DFT results

According to ωB97M-V//ωB97X-D3(BJ), gaseous Mo(acac)3 (name: tris(acetylacetonato)molybdenum) (remark: spin-contaminated) has a ΔE for anion relaxation from the neutral equilibrium structure of -0.10 eV.